Simulation summary

crystal	system	method	remark	lattice parameter a [Å]	b-axis length [Å]	c lattice parameter [Å]
HfO2, polar orthorhombic Pca21 structure, O sublattice 1.56% vacant with no charge compensation	Hf32O63 supercell, zero stress	DFT-HSE06	not checked against measurements	5.243	5.033	5.054